Task: estimate the r²SCAN result for Ba2ScSnO6 in Fm-3m.
Answer: magnon stiffness 776 meV Å² and exchange stiffness 2.2 pJ/m

Task: estimate the r²SCAN result for Sr2ZnPtO6 in I4/m.
Answer: magnon stiffness 235 meV Å² and exchange stiffness 1.5 pJ/m

Q: What does r²SCAN give for Sn3La5Se in P63/mcm, #193?
A: The magnon stiffness is 816 meV Å² and the exchange stiffness is 1.1 pJ/m.

Q: What does r²SCAN give for IrCr3V4 in P4/mmm, #123?
A: The magnon stiffness is 9480 meV Å² and the exchange stiffness is 25 pJ/m.

Q: What does r²SCAN give for TiFe2Ba3O9 in P-3m1, #164?
A: The magnon stiffness is 164 meV Å² and the exchange stiffness is 2.8 pJ/m.

Q: What does r²SCAN give for BiSrBa2O6 in R-3, #148?
A: The magnon stiffness is 673 meV Å² and the exchange stiffness is 1.6 pJ/m.

Q: What does r²SCAN give for VPN3 in Amm2, #38?
A: The magnon stiffness is 179 meV Å² and the exchange stiffness is 1.1 pJ/m.

Task: estimate the r²SCAN result for CsCl-type CoTi.
Answer: magnon stiffness 1030 meV Å² and exchange stiffness 14 pJ/m